DFT-r2SCAN run on HfAgB in Cmcm finished: permittivity at 633 nm (ε1) = 1.8, permittivity at 633 nm (ε2) = 18
DFT-r2SCAN run on Sc4Pd2CuIn in R-3m finished: states at the Fermi level per eV per atom of its element (Sc 3d) = 0.73, states at the Fermi level per eV per atom of its element (Pd 4d) = 0.20, states at the Fermi level per eV per atom of its element (Cu 3d) = 0.076, states at the Fermi level per eV per atom of its element (In 5s) = 0.041, states at the Fermi level per eV per atom of its element (In 5p) = 0.27
DFT-r2SCAN run on La6MgAg5 in Immm finished: electrons per atom (filled shells, La 5d) = 2.3, band centre from the Fermi level (filled shells, La 5d) = -1.57 eV, electrons per atom (filled shells, La 4f) = 0.1, band centre from the Fermi level (filled shells, La 4f) = -1.33 eV, electrons per atom (filled shells, Ag 4d) = 9.7, band centre from the Fermi level (filled shells, Ag 4d) = -5.04 eV
r2SCAN+SOC run on Ag3In(AsO4)2 in C2/m finished: valence spin splitting = 0.00 meV, valence spin splitting coefficient α = 0.00 eV Å, conduction spin splitting = 0.00 meV, conduction spin splitting coefficient α = 0.00 eV Å